DFT results

formula  space group  case  method  remark  highest optical phonon frequency at Γ [cm⁻¹]
orthorhombic lead cadmium telluride (Pb7CdTe8)  Pmmm, No. 47  -  GFN1-xTB (tight binding)  without LO-TO splitting  158
rhombohedral Ca2BiIO6  R3, No. 146  -  AM05  doubtful: it relaxed to a cell whose proportions differ from the given one's by over 8%; without LO-TO splitting  548
Cd3ZnSTe3  R3m  -1.5% biaxial strain in the (11-20) plane  HSE06 hybrid DFT  without LO-TO splitting  276
tetragonal Pt-Au compound Pt5Au  P4/mmm, No. 123  biaxially strained by +1.2% in the (001) plane  EAM (force field)  without LO-TO splitting  146
hexagonal Ti-Ir-Ni-Al compound Ti3Ir2NiAl3  P-62m, No. 189  biaxially strained by +4.5% in the (0001) plane  HSE06 hybrid DFT  without LO-TO splitting  328
tetragonal gallium aluminum arsenide (Ga4AlAs5)  I-4m2, No. 119  -  r2SCAN meta-GGA  without LO-TO splitting  386
tetragonal Zr3GeO8  I-42m, No. 121  biaxially strained by +2% in the (110) plane, cell otherwise fixed  r2SCAN meta-GGA  without LO-TO splitting  739
triclinic SnPbGe2Si8  P1, No. 1  -  PET-OMat-S (machine-learned potential)  without LO-TO splitting  485
La2In2TeSe3  Pm  -  PET-OMAD-S (machine-learned potential)  without LO-TO splitting  174
trigonal Ga3AlN2P2  P3m1, No. 156  -  HSE06 hybrid DFT  doubtful: differences from other cells or methods may come from unequal k-meshes, smearings or other settings; without LO-TO splitting  655
triclinic Na2InSbIBr5  P1, No. 1  -  r2SCAN meta-GGA  without LO-TO splitting  166
tetragonal Zn5Se4Te  I-4m2, No. 119  biaxially strained by +2% in the (100) plane, cell otherwise fixed  HSE06 hybrid DFT  without LO-TO splitting  226
orthorhombic CdZn3SeTe3  Amm2, No. 38  biaxially strained by -0.5% in the (010) plane  r2SCAN meta-GGA  without LO-TO splitting  193
monoclinic Hg2Zn2Se3Te  Pm, No. 6  constrained to the Cd2Zn2Se3Te lattice  PET-OMAD-S (machine-learned potential)  without LO-TO splitting  210
tetragonal Mg-Al compound MgAl8  I4/mmm, No. 139  -  PET-OMat-S (machine-learned potential)  without LO-TO splitting  281
Cu2ZnSnSeTe3  Cm  +3% biaxial strain in the (001) plane, other dimensions held  PET-OMat-S (machine-learned potential)  without LO-TO splitting  176
trigonal hafnium zirconium nitride (Hf2Zr3N4)  P-3m1, No. 164  -  GGA-PBEsol  without LO-TO splitting  524
ZnFeP2O7  P1  -  SevenNet-l3i5 (machine-learned potential)  without LO-TO splitting  1090
monoclinic SrInClBr2  P21/m, No. 11  -  GGA-PBEsol  without LO-TO splitting  185
rhombohedral copper bromide (CuBr3)  R-3m, No. 166  constrained to the AgBr3 lattice  GGA-PBEsol  without LO-TO splitting  151
delta-Pd2Al3  P-3m1, No. 164  biaxially strained by +2% in the (11-20) plane  HSE06 hybrid DFT  without LO-TO splitting  320
hexagonal scandium indium sulfide (ScInS2)  P63/mmc, No. 194  -  r2SCAN meta-GGA  without LO-TO splitting  367
hexagonal Au-Zn compound AuZn5  P-62m, No. 189  -  GGA-PBEsol  without LO-TO splitting  205
trigonal HfTi2GeC4  P3m1, No. 156  -  GGA-PBEsol  without LO-TO splitting  702